Simulation summary

Within r2SCAN, an O atom (neighbours Ga at 1.86 Å (which has 4 O), Ga at 1.91 Å (4 O), In at 2.10 Å (5 O); 1.48 Å from the defect) at an O vacancy (charge +2; the missing O was bonded to 1 In and 2 Ga; nearest metals Ga at 1.9 Å, In at 2.0 Å, Ga at 2.2 Å, In at 2.9 Å and Ga at 3.6 Å) in amorphous indium gallium zinc oxide with an atomic ratio of In:Ga:Zn = 2:3:1 (remark: such values missed their lab check; a learned potential made the glass; includes a lasting rearrangement of the glass) is found to have a ¹⁷O C_Q of 4.25 MHz and an electric-field-gradient (EFG) asymmetry η of 0.42.
An O atom (bonded to 3 In and 1 Zn; to 2 In and 1 Zn without the defect; 3.60 Å from the defect) at interstitial H (charge -1; as a hydroxyl; nearest metals Zn at 2.3 Å, In at 2.5 Å, In at 2.7 Å, In at 2.8 Å and In at 2.9 Å) in a-In-Zn-O (cation ratio In:Zn = 2:1) was studied in r2SCAN (remark: such values missed their lab check; a learned potential made the glass; it may ionize in a larger cell; metals trap two of the electrons, and in HSE06 such forms are almost never as stable as charge +1), where its ¹⁷O C_Q equals -3.05 MHz and its electric-field-gradient (EFG) asymmetry η equals 0.89.
Within HSE06 on r²SCAN geometries, an O atom (bonded to 3 Ga; 2.59 Å from the defect) at interstitial H (charge +1; as a hydroxyl; nearest metals Ga at 2.4 Å, Ga at 2.5 Å, Ga at 2.5 Å, Ga at 2.6 Å and Ga at 3.0 Å) in amorphous Ga₂O₃ (a-Ga₂O₃) (remark: such values missed their lab check; a learned potential made the glass) is found to have a ¹⁷O C_Q of 5.87 MHz.
An O atom (bonded to 1 In and 2 Zn; 3.34 Å from the defect) at an O vacancy with one H 3.8 Å away (charge -1; as H on metal; the missing O was bonded to 1 Ga and 2 Zn; the metals nearest to the vacant site are In at 1.6 Å, In at 1.8 Å, Zn at 1.9 Å, Zn at 3.5 Å and In at 3.6 Å) in amorphous indium gallium zinc oxide with an atomic ratio of In:Ga:Zn = 5:1:3 was studied in r2SCAN (remark: such values missed their lab check; a learned potential made the glass; it may ionize in a larger cell; metals trap two of the electrons, and in HSE06 such forms are almost never as stable as charge +1), where its ¹⁷O C_Q equals 2.68 MHz and its electric-field-gradient (EFG) asymmetry η equals 0.59.
Within LAK on r²SCAN geometries, an O atom (bonded to 1 Ga and 2 Zn; 3.86 Å from the defect) at interstitial H (charge -1; as a hydroxyl; nearest metals Zn at 2.6 Å, Ga at 2.6 Å, Zn at 2.7 Å, Zn at 2.8 Å and Ga at 2.9 Å) in a-Ga-Zn-O (cation ratio Ga:Zn = 1:1) (remark: such values missed their lab check; a learned potential made the glass; metals trap two of the electrons) is found to have a ¹⁷O C_Q of 4.68 MHz.
An O atom (bonded to 3 In; 3.66 Å from the defect) at an O vacancy with one H 2.7 Å away (charge -1; as H on metal; the missing O was bonded to 1 In, 1 Ga and 1 Zn; the metals nearest to the vacant site are Zn at 1.8 Å, In at 1.8 Å, In at 2.8 Å, In at 2.9 Å and Ga at 3.1 Å) in amorphous indium gallium zinc oxide with an atomic ratio of In:Ga:Zn = 4:2:3 was studied in r2SCAN (remark: such values missed their lab check; a learned potential made the glass; metals trap two of the electrons, and in HSE06 such forms are almost never as stable as charge +1; the sign means little, as η is near 1), where its ¹⁷O C_Q equals -4.08 MHz and its electric-field-gradient (EFG) asymmetry η equals 0.97.
An O atom (bonded to 3 In and 1 Ga; 3.24 Å from the defect) at an O vacancy holding one H (charge +1; as H on metal; the missing O was bonded to 3 In and 1 Ga; nearest metals In at 2.2 Å, In at 2.2 Å, In at 2.2 Å, Ga at 2.3 Å and Ga at 4.0 Å) in a-In-Ga-O (cation ratio In:Ga = 2:1) was studied in LAK on r²SCAN geometries (remark: such values missed their lab check; a learned potential made the glass), where its ¹⁷O C_Q equals 1.84 MHz.
An O atom (bonded to 1 In and 2 Ga; 2.94 Å from the defect) at an O vacancy (charge +2; the missing O was bonded to 3 Ga; nearest metals Ga at 1.4 Å, Ga at 2.2 Å, Ga at 2.4 Å, Ga at 3.4 Å and Ga at 3.5 Å) in amorphous In-Ga oxide (In:Ga = 1:5) was studied in r2SCAN (remark: such values missed their lab check; a learned potential made the glass; the structure isn't a minimum in HSE06; includes a lasting rearrangement of the glass), where its ¹⁷O C_Q equals 4.54 MHz and its electric-field-gradient (EFG) asymmetry η equals 0.18.
An O atom (bonded to 2 In and 2 Zn; 3.11 Å from the defect) at an O vacancy holding one H (charge -1; as H on metal; the missing O was bonded to 2 In and 2 Zn; nearest metals Zn at 1.9 Å, In at 2.1 Å, Zn at 2.7 Å, In at 3.0 Å and Ga at 3.2 Å) in amorphous indium gallium zinc oxide with an atomic ratio of In:Ga:Zn = 1:1:2 was studied in LAK on r²SCAN geometries (remark: such values missed their lab check; a learned potential made the glass; metals trap two of the electrons, and in HSE06 such forms are almost never as stable as charge +1), where its ¹⁷O C_Q equals 1.49 MHz.
Within r²SCAN with semicore states, an O atom (bonded to 1 In and 3 Zn at 1.93 to 2.23 Å) in a-In-Zn-O (cation ratio In:Zn = 1:5) (defect-free, quenched sample 5) (remark: such values missed their lab check; a learned potential made the glass) is found to have a ¹⁷O C_Q of 1.85 MHz.
Within r²SCAN with semicore states, an O atom (bonded to 3 In and 1 Zn at 2.02 to 2.24 Å) in amorphous indium gallium zinc oxide with an atomic ratio of In:Ga:Zn = 2:1:2 (defect-free, quenched sample 6) (remark: such values missed their lab check; a learned potential made the glass) is found to have a ¹⁷O C_Q of 2.46 MHz.
Within HSE06 on r²SCAN geometries, an O atom (bonded to 3 In and 1 Zn; to 4 In and 1 Zn without the defect; 3.41 Å from the defect) at interstitial H (charge -1; as a hydroxyl; nearest metals In at 2.6 Å, In at 2.7 Å, In at 2.7 Å, In at 3.0 Å and In at 3.1 Å) in amorphous In-Zn oxide (In:Zn = 5:1) (remark: such values missed their lab check; a learned potential made the glass; it may ionize in a larger cell; metals trap two of the electrons, and in HSE06 such forms are almost never as stable as charge +1; includes a lasting rearrangement of the glass) is found to have a ¹⁷O C_Q of 3.41 MHz.